DFT results

monoclinic SnGe2I6 (C2/m) | r2SCAN+rVV10 | field gradient Vzz (Sn) 1.32 ×10²¹ V/m² | field gradient's asymmetry (Sn) 0.15 | field gradient Vzz (Ge) -0.47 ×10²¹ V/m² | field gradient's asymmetry (Ge) 0.75 | quadrupole coupling size (Ge) 2.21 MHz | highest NQR line (Ge) 0.351 MHz
KAgBiCl6 (C2) | r2SCAN+rVV10 | field gradient Vzz (K) -0.183 ×10²¹ V/m² | field gradient's asymmetry (K) 0.62 | quadrupole coupling size (K) 0.266 MHz | highest NQR line (K) 0.141 MHz | field gradient Vzz (Ag) -8.66 ×10²¹ V/m² | field gradient's asymmetry (Ag) 0.03